According to r²SCAN, the (111) surface plane of Ru₂La₅ (C2/c) has a workfunction of 2.52 eV.

At the r2SCAN+rVV10 level, AuCu₂Y₄Sb₈ (I-42m) shows a theoretical energy band gap of 0.00 eV.

According to r²SCAN, the (101) surface plane of AgErTe₂ (P-42₁m) has a surface energy per unit area of 0.49 J/m2.

According to r²SCAN, GaAg₂Sc (Fm-3m) has a modulus of elasticity in shear of 20 GPa and a Young modulus of 57 GPa.

According to r2SCAN+U, V₄Mn₅O₁₂ (C2/c) has a largest site-resolved magnetic moment of 4.01 Bohr magnetons, a μ_0M_s of 0.15 T and an energy gain of the FM state over the most stable alternative spin configuration of -21 meV per magnetic atom.

According to r²SCAN, ZnNi₆Mn (Fm-3m) has a V/N of 11.1 Å³ per atom.

According to r²SCAN, Au in dilute solid solution in Hf₅N₂ (C2/c) has an E_sol(Au) of 1.39 eV, a solution energy of Au at the solubility limit of 2.79 eV and a lattice volume change per dissolved gold atom of -1.9 Å³.

At the r2SCAN+rVV10 level, Co₂CaAs₂ (I4/mmm) shows a net spin moment of 0.32 μB/atom.

At the r2SCAN+U level, FeAlO₅P (P2₁/c) shows a theoretical energy band gap of 3.29 eV.

At the r²SCAN level, V₆SiC₃ (P2₁/m) shows a density of 5.68 g cm⁻³, a signed distance to the hull of all other phases (positive above) of 91 meV/atom, a cohesive energy of 6.10 eV per atom and a Fermi-level density of states of 0.54 per eV per atom.

At the r²SCAN level, Gd3Rh2Tl3 (P-62m) shows a density of 11.33 g cm⁻³, a signed distance to the hull of all other phases (positive above) of -7 meV/atom, a cohesive energy of 4.23 eV per atom and a Fermi-level density of states of 0.61 per eV per atom.

At the r2SCAN+rVV10 level, the (110) surface plane of BaLi₂As (P4/nmm) shows a surface energy per unit area of 0.58 J/m2.

At the r2SCAN, against HSE06's band edges level, Sn incorporated on the Ta sublattice in orthorhombic TaBiO₄ shows a defect donor level below the conduction band edge of 3.90 eV, an acceptor level above the VBM of 0.69 eV and an energy separation between the deepest defect level and the nearest band edge of 0.69 eV.

According to r²SCAN, the (100) surface plane of Fe₅Mn₅Si₆ (Amm2) has an O adsorption energy (r2SCAN) of -0.775 eV.

At the r2SCAN+rVV10 level, Sn₇Cd₈PdSb₈As₈ (P1) shows a theoretical energy band gap of 0.00 eV.

According to r²SCAN, SnZrO₄ (P2/c) has a net spin moment of 0.00 μB/atom.